Ta(CH3CH(CH2)CH3)F4* on Al-terminated Al3Ta(110) | optB88-vdW//rev-vdW-DF2 (remark: the same calculation in rev-vdW-DF2 missed its lab check) | formation energy (reference phases: Ta(s), CH4(g), HF(g), H2(g)): -4.24 eV
dimer-to-monomer reaction (LiI)2 → LiI + LiI in the vapor phase | ωB97M-V//ωB97X-D3(BJ) (remark: not checked against measurements) | bond dissociation energy (BDE) at 0 K: 1.89 eV
polar orthorhombic (Pca21) ZrO2 with La on 12.5% of the cation sites and compensating vacancies on 3.12% of the O sites, (001) film at +2% biaxial strain, one quasi-random Zr28La4O62 cell, single domain, axis 1 the long one and 3 along the polarization as counted from fluorite | r²SCAN+rVV10 (remark: the polar phase is strongly distorted) | clamped-ion contribution to the piezoelectric constant e33: 0.38 C/m² | piezoelectric tensor component e33, internal-displacement contribution: -0.93 C/m² | clamped-ion elastic modulus C33: 390 GPa
cyclo[C(CH3)CH2CH2CH2CHCH] adsorbed on Mo(110) | rev-vdW-DF2 | net atoms-in-molecules (AIM) charge of the adsorbate: -0.86 e | work function shift on adsorption at 1 adsorbate per 1.12 nm²: -0.90 eV | wavenumber of the stiffest harmonic adsorbate mode: 3005 cm⁻¹
TaN(001)/a-Al2O3/TaN(001) stack with 4.8 extra O atoms per nm², Ta atom (bonded to 5 N at 2.04 to 2.31 Å; 2.0 Å from the defect's centre; in the electrode's outer plane) at an O vacancy (2.0 Å into the amorphous Al2O3 from the electrode's outer plane) in a stack | r²SCAN ΔSCF (remark: atoms' shifts narrowly missed their lab check; one small model of the interface; the stack has a lower, rebuilt form; a lower structure may be missing) | ΔBE (Ta 4f, Fermi-referenced solid minus vacuum-referenced TaF5 gas): -11.75 eV | EB(Ta 4f) − mean EB(Ta 4f, defect-free electrode interior): -0.01 eV
methylated amorphous SiO2 with 2.8 Si-CH3/nm² and 1.4 OH/nm² (model of SiOCH), reaction O-[C4H12NSi]* + RuCp2 → O-Ru(C5H5)* + [C4H12NSi]C5H5 (RuCp2 = bis(cyclopentadienyl)ruthenium) at a full inhibitor layer of bis(dimethylamino)dimethylsilane (bound by SiMe2(NMe2)2 + H* → SiC4H12N* + C2H7N; 0.7 per nm²), lateral cell area: 1.45 nm² | HSE06-D3(BJ)//r²SCAN+rVV10 (remark: not checked against measurements; one patch of a glass that a learned potential made; the slab may have a lower form) | E(adsorbed products) − E(separated reactants): 2.48 eV | ΔE_rxn (separated reactants → separated products): 3.72 eV
B-doped wurtzite GaN with B on 16.7% of cation sites, (0001)-oriented film at 0% biaxial strain, single Ga40B8N48 special quasirandom structure | r²SCAN+rVV10 | effective coordination number of Ga: 4.0 | d_mean(Ga), bond length: 1.934 Å | effective coordination number of B: 3.8 | d_mean(B), bond length: 1.625 Å | effective coordination number of N: 3.4 | d_mean(N), bond length: 1.828 Å
pristine AlN(10-10), C atom (bonded to 3 H and In, and to Al of the surface; one of 2 alike) of intact adsorbed InMe3, surface coverage 1.08 nm⁻² | r²SCAN ΔSCF on r²SCAN+rVV10 geometries (remark: not checked against measurements; partly dissociated, with a bond stretched by over 18%; at best metastable, as a reacted form is lower) | C 1s BE shift relative to C coordinated to 3 H and one In in trimethylindium (TMI) vapor: -0.72 eV | initial-state part of the C 1s shift (relative to C bonded to 3 H and In in gaseous InMe3): 0.50 eV | final-state (screening) part of the C 1s shift (relative to C bonded to 3 H and In in gaseous InMe3): -1.22 eV
bare Ru(0001), reacted O3 (split into 3 × O (on Ru)), coverage 0.99 per nm² | r²SCAN on r²SCAN+rVV10 geometries (remark: other products may be lower) | post-adsorption work function φ: 5.30 eV
amorphous SiOCN with 11% H (modelled as Si40O40N18C10H14), one H2O molecule | transition-state theory on r²SCAN on r²SCAN+rVV10 geometries (remark: not checked against measurements; the glass is a bond-switching model; for the intact gas, which may also react with the glass; uncertain by an order of magnitude or more; a real film may be far more permeable; in some cells the top is approximate, as no saddle converged) | log₁₀[P/(mol m⁻¹ s⁻¹ Pa⁻¹)] for the dilute gas at 200 °C, 5-cell median: -18.5 | log₁₀[P/(mol m⁻¹ s⁻¹ Pa⁻¹)] for the dilute gas at 400 °C, 5-cell median: -17.4
non-crystalline Ga2O3, O atom (bonded to 3 Ga; 2.96 Å from the defect) at an O vacancy (charge 0; the missing O was bonded to 3 Ga; nearest metals Ga at 1.5 Å, Ga at 1.7 Å, Ga at 2.0 Å, Ga at 2.8 Å and Ga at 3.1 Å) | r²SCAN (remark: not checked against measurements; a learned potential made the glass; with the core hole its sign may differ) | initial-state O 1s core-level shift (CLS) from the mean O binding energy in the defect-free film: -0.16 eV | defect-induced initial-state shift in the O 1s binding energy of the same atom: 0.00 eV
[WO(C2H2O3)(OH)2(H2O)] species in an aqueous medium, octahedral, singlet, ligand bound by 1 alcohol O and 1 carboxyl O; ligand, in any protonation state: glycolate | ωB97M-V/SMD//B3LYP-D4 with 12 explicit outer waters | summed IAO partial charge of the outer waters: 0.16 e
β-Si3N4 (P63/m, No. 176), Ge at the N position (Ge_N), charge -2, spin 1/2, on the N site with 3 Si at a mean 1.74 Å, about Cs symmetry, nucleus: Ge with 3 Si at 2.19 to 2.22 Å, part of the defect, 2.19 Å from the atom with the most spin | r²SCAN on HSE06 geometries (remark: this charge is never the stable one; the isotropic part lacks core polarization) | isotropic ⁷³Ge hyperfine constant: 2.50 MHz | anisotropic ⁷³Ge hyperfine coupling constant b (A∥ = a + 2b): 0.28 MHz
diamond cubic Si (Fd-3m, No. 227), vacancy-Te pair (V_Si–Te_Si), spin state with total moment 1 μB for defect charge +1 and 2 μB for defect charge 0 | HISS (remark: the spin is unsure; such values missed their lab check) | PL FWHM (0 K, electron capture, initial charge +1): 0.14 eV
reaction Ru(EtCp)2(g) + SiCl4(g) + H2(g) → RuSi(s) + 2 cyclo[C(CHCH3)CHCHCHCH](g) + 4 HCl(g) | RPBE//rev-vdW-DF2 (remark: this method missed its lab check, putting depositions too far uphill) | reaction energy (electronic): 3.61 eV | thermodynamic driving force as ΔG of reaction at 200 °C, each gas at 1 bar: 0.88 eV | thermodynamic driving force as ΔG of reaction at 300 °C, each gas at 1 bar: 0.37 eV | thermodynamic driving force as ΔG of reaction at 400 °C, each gas at 1 bar: -0.13 eV
InGaZnO4 (P2/m, No. 10), H-Sn pair (H_i–Sn_Ga), cation-ordered structure, total magnetic moment 1 μB for q = +1 and 0 μB for q = 0, metastable configuration at q = +1 | HISS + one-dimensional multiphonon theory with HSE06 coupling (remark: one charge is never the lowest (negative U); the pair isn't bound at some charges; one vibration describes it poorly; other routes probably dominate; such values missed their lab check badly, and real capture can be far faster) | hole-capture cross section of the 0 charge state at 300 K, direct multiphonon process: 3.9e-17 cm²